Compound, Space group, System, Theory, Density of states within about 0.4 eV of the Fermi level [states/eV per atom]
TiMoC, R3m, "neutral point defect V_Ti (site 1 of 2), 24 atoms per supercell", PBEsol, 0.723
TcF2Cl2, Cmmm, "neutral Cl vacancy, 30-atom cell", rVV10, 0.969